DFT results

Compound; Symmetry; System; Functional; Result; lab value
Ag5Al2; I4/mmm; at 2.5 GPa; r2SCAN; "mass density 8.711 g/cm³; mean nearest-neighbor separation 2.716 Å; minimum first-shell distance around Al 2.692 Å; longest Al–neighbour distance in the first coordination sphere 2.704 Å; volumetric strain -2.225 %"; -
Pt2Cu7; Immm; -; PBEsol; "mass density 12.53 g/cm³; mean nearest-neighbor separation 2.506 Å; length of lattice vector a 2.632 Å; length of lattice vector b 3.570 Å; unit-cell parameter c 23.54 Å; Pt-site bond length averaged over the 11 nearest neighbours 2.657 Å"; -
In3Al2P5; R-3m; -; r2SCAN; "mass density 4.878 g/cm³; mean nearest-neighbor separation 2.621 Å; length of lattice vector a 3.758 Å; unit-cell parameter c 46.21 Å; P-site bond length averaged over the 6 nearest neighbours 2.664 Å"; -
CdSnBr6; R-3; -; r2SCAN; "mass density 4.908 g/cm³; mean nearest-neighbor separation 2.660 Å; length of lattice vector a 6.724 Å; unit-cell parameter c 18.42 Å; Sn-site bond length averaged over the 6 nearest neighbours 2.640 Å"; -
Hf5Mo4Fe; P4/mmm; -; PBEsol; "mass density 12.86 g/cm³; mean nearest-neighbor separation 2.805 Å; length of lattice vector a 3.236 Å; unit-cell parameter c 16.43 Å; d_avg (Hf site to first-shell neighbours) 2.911 Å"; -
NbWSe4; Pm; -; r2SCAN+D3(BJ); "mass density 7.774 g/cm³; mean nearest-neighbor separation 2.541 Å; length of lattice vector a 5.858 Å; length of lattice vector b 3.383 Å; unit-cell parameter c 6.687 Å; conventional unit-cell parameter β 107.2 degrees"; -
BaMg2LaMn; P4/mmm; -; PBEsol; "mass density 4.423 g/cm³; length of lattice vector a 5.371 Å; Mn-site bond length averaged over the 6 nearest neighbours 2.614 Å"; -
C3H5Br5NNb; Pna21; -; r2SCAN+D3(BJ); "mass density 3.110 g/cm³; mean nearest-neighbor separation 1.641 Å; length of lattice vector a 14.04 Å; length of lattice vector b 10.01 Å; unit-cell parameter c 8.325 Å; d_avg (Br site to first-shell neighbours) 2.487 Å"; -
Co5PtPdNi3; Amm2; -; PBEsol; "mass density 11.25 g/cm³; mean nearest-neighbor separation 2.476 Å; length of lattice vector a 3.641 Å; length of lattice vector b 3.545 Å; unit-cell parameter c 17.67 Å; Co-site bond length averaged over the 12 nearest neighbours 2.527 Å"; -
alpha-cristobalite GeO2; -; -; PBEsol; "mass density 3.898 g/cm³; mean nearest-neighbor separation 1.753 Å; length of lattice vector a 4.981 Å; Ge-site bond length averaged over the 4 nearest neighbours 1.754 Å"; "a = 4.99, c = 7.06 Å (α-cristobalite type); GeO2 (tetragonal, P42/mnm): density = 6.239 g/cm³ (298 K)"
Bi2Sn3P6; R3m; -; r2SCAN; "mass density 6.403 g/cm³; mean nearest-neighbor separation 2.684 Å; length of lattice vector a 3.962 Å; unit-cell parameter c 54.93 Å; d_avg (P site to first-shell neighbours) 2.738 Å"; -
La5Bi4As; Immm; -; r2SCAN; "mass density 7.534 g/cm³; mean nearest-neighbor separation 3.244 Å; length of lattice vector a 4.623 Å; length of lattice vector b 6.580 Å; unit-cell parameter c 23.26 Å; Bi-site bond length averaged over the 6 nearest neighbours 3.307 Å"; -
Ga2GeTe; Pmn21; -; r2SCAN; "mass density 5.283 g/cm³; mean nearest-neighbor separation 2.503 Å; length of lattice vector a 4.220 Å; length of lattice vector b 8.500 Å; unit-cell parameter c 5.953 Å"; -
Fr2ZrH6; P-3m1; -; HSE06; "mass density 4.640 g/cm³; mean nearest-neighbor separation 2.279 Å; length of lattice vector a 6.630 Å; unit-cell parameter c 5.108 Å; Zr-site bond length averaged over the 6 nearest neighbours 1.990 Å"; -
Rb2PdF3I; Amm2; -; HSE06; "mass density 4.456 g/cm³; mean nearest-neighbor separation 2.330 Å; length of lattice vector a 4.001 Å; length of lattice vector b 10.70 Å; unit-cell parameter c 8.029 Å; Rb-site bond length averaged over the 6 nearest neighbours 2.972 Å"; -
Mg5SnS5Se; Pm; -; PBEsol; "mass density 3.487 g/cm³; mean nearest-neighbor separation 2.615 Å; length of lattice vector a 6.532 Å; length of lattice vector b 3.765 Å; unit-cell parameter c 9.287 Å; conventional unit-cell parameter β 90.42 degrees"; -
ZnNi3O4; Pm-3n; -; r2SCAN; "mass density 6.827 g/cm³; mean nearest-neighbor separation 1.925 Å; length of lattice vector a 5.296 Å; Zn-site bond length averaged over the 8 nearest neighbours 2.293 Å"; -
KNaBeGeI6; R3; -; r2SCAN; "mass density 3.626 g/cm³; mean nearest-neighbor separation 2.692 Å; length of lattice vector a 7.807 Å; unit-cell parameter c 23.56 Å; d_avg (I site to first-shell neighbours) 2.526 Å"; -
RuWO5; C2/c; -; r2SCAN; "mass density 7.028 g/cm³; mean nearest-neighbor separation 1.879 Å; length of lattice vector a 8.323 Å; length of lattice vector b 6.327 Å; unit-cell parameter c 7.283 Å; conventional unit-cell parameter β 115.9 degrees"; -
TiS2; P63/mmc; -; r2SCAN+D3(BJ); "mass density 3.223 g/cm³; mean nearest-neighbor separation 2.435 Å; length of lattice vector a 3.331 Å; unit-cell parameter c 12.01 Å; S-site bond length averaged over the 3 nearest neighbours 2.435 Å"; TiS2 (hexagonal, P-3m1): density = 3.22 g/cm³
CeZnMg; P63/mmc; -; PBEsol; "mass density 5.981 g/cm³; mean nearest-neighbor separation 2.908 Å; length of lattice vector a 4.935 Å; unit-cell parameter c 6.051 Å; Mg-site bond length averaged over the 3 nearest neighbours 2.849 Å"; -
Ca2LiAuIn4; Amm2; -; r2SCAN; "mass density 6.466 g/cm³; mean nearest-neighbor separation 2.901 Å; length of lattice vector a 7.554 Å; length of lattice vector b 4.663 Å; unit-cell parameter c 10.84 Å; Ca-site bond length averaged over the 13 nearest neighbours 3.408 Å"; -
CoCu2Al3; P-3m1; -; r2SCAN; "mass density 6.018 g/cm³; mean nearest-neighbor separation 2.470 Å; length of lattice vector a 4.094 Å; unit-cell parameter c 5.074 Å; Co-site bond length averaged over the 8 nearest neighbours 2.510 Å"; -
CoRu7; Fm-3m; -; r2SCAN; "mass density 12.08 g/cm³; mean nearest-neighbor separation 2.651 Å; length of lattice vector a 7.497 Å; Ru-site bond length averaged over the 12 nearest neighbours 2.651 Å"; -